* Na2BaSi4 [Ima2, no. 46]: r²SCAN+rVV10 density 2.71 g/cm³, energy above competing phases -4 meV/atom, cohesive energy 3.63 eV/atom
* Sc3Zr5N8 [R-3m, no. 166]: DFT (r2SCAN) density 6.19 g/cm³, energy above competing phases 8 meV/atom, cohesive energy 6.98 eV/atom, states at Fermi level 0.24 per eV per atom
* LaIn15Sb16 [Cm, no. 8]: r²SCAN+rVV10 density 5.63 g/cm³, energy above competing phases 65 meV/atom, cohesive energy 2.97 eV/atom
* scheelite-type ThGeO4: DFT (r2SCAN) density 7.99 g/cm³, energy above competing phases -8 meV/atom, cohesive energy 6.55 eV/atom; vs observed: density 8.05 g/cm³ (scheelite (α), X-ray density)
* Nb27N [I4/mmm, no. 139], spin-restricted: DFT (r2SCAN) density 8.49 g/cm³, cohesive energy 6.48 eV/atom, states at Fermi level 1.128 per eV per atom
* La6FeSn2 [Fm-3m]: DFT (r2SCAN) density 6.73 g/cm³, energy above competing phases 30 meV/atom, cohesive energy 4.33 eV/atom, states at Fermi level 0.66 per eV per atom
* Cs3SrEu4Mo8O32 [F222, no. 22]: DFT (r2SCAN) density 5.19 g/cm³, energy above competing phases 5 meV/atom, cohesive energy 5.65 eV/atom, states at Fermi level 0.32 per eV per atom
* Gd5N [C2/m, no. 12]: r²SCAN+rVV10 density 7.90 g/cm³, energy above competing phases 53 meV/atom, cohesive energy 4.94 eV/atom, states at Fermi level 0.64 per eV per atom
* half-Heusler TiPtSn [F-43m, no. 216]: r²SCAN+rVV10 density 10.23 g/cm³, energy above competing phases -244 meV/atom, cohesive energy 5.77 eV/atom
* Li4CuAgGe2 [I-42d, no. 122]: r²SCAN+rVV10 density 5.17 g/cm³, energy above competing phases 3 meV/atom, cohesive energy 3.05 eV/atom, states at Fermi level 0.28 per eV per atom
* ScInTe3 [R3m, no. 160]: DFT (r2SCAN) density 5.29 g/cm³, energy above competing phases 10 meV/atom, cohesive energy 3.58 eV/atom
* Y2HfN3 [P-3m1]: DFT (r2SCAN) density 8.21 g/cm³, energy above competing phases 9 meV/atom, cohesive energy 6.80 eV/atom, states at Fermi level 0.18 per eV per atom
* Cu5Ge2S7 [C2, no. 5]: hybrid DFT (HSE06) density 4.42 g/cm³
* ordered Mg0.5Hg0.25Cd0.25S [I-42m, no. 121]: r²SCAN+rVV10 density 4.28 g/cm³, energy above competing phases 43 meV/atom, cohesive energy 3.30 eV/atom
* ScCu17Ag [R3m, no. 160]: DFT (r2SCAN) density 8.43 g/cm³, energy above competing phases 95 meV/atom, cohesive energy 3.82 eV/atom, states at Fermi level 0.35 per eV per atom
* Th4Ru7Sb6 [Im-3m, no. 229]: DFT (r2SCAN) density 11.23 g/cm³, energy above competing phases -37 meV/atom, cohesive energy 5.55 eV/atom, states at Fermi level 0.36 per eV per atom